{"compound": "ordered Cd₀.₂Hg₀.₄Mg₀.₄S₀.₈Se₀.₂", "space_group": "Imm2", "method": "r²SCAN", "remark": "doubtful: the cell and its end members may not have kept one structure", "mixing energy relative to Cd₃Mg₂S₄Se and Hg₃Mg₂S₄Se in the Imm2 structure [meV atom⁻¹]": 5.261}